Simulation summary

DFT (r2SCAN) predicts that Sc2Rh5Ge (Pbam, No. 55) has a volume of 14.8 Å3/atom.

DFT (r2SCAN) predicts that Pr2Co3Ge5 (Ibam) has a volume of 17.1 Å3/atom.